DFT results

We ran r2SCAN on Hf3ZrSi8 [Cm] and found that its average DOS within approximately ±0.4 eV of the Fermi level is 0.268 states/eV per atom, its Voigt–Reuss–Hill shear modulus is 99.20 GPa, its E_VRH is 238.3 GPa, its HfSi2–ZrSi2 mixing energy (Cmcm endmembers as reference) is -0.011 meV atom⁻¹, its polycrystalline Poisson's ratio ν (Hill average) is 0.201 and its polycrystalline longitudinal elastic wave velocity vl is 6.063 km/s.
When Nb3Ru7Ir2 [P-4m2] is calculated with r2SCAN+SOC, the average DOS within approximately ±0.4 eV of the Fermi level is 0.938 states/eV per atom.
When In5Te6 [C2/m] is calculated with r2SCAN+SOC, the average DOS within approximately ±0.4 eV of the Fermi level is 0.260 states/eV per atom.
When Ba_La (next to 4 Ag and 8 Si) in La2AgSi3 [Fmmm] (1 of 8 replaced) is calculated with r2SCAN, the average DOS within approximately ±0.4 eV of the Fermi level is 0.421 states/eV per atom.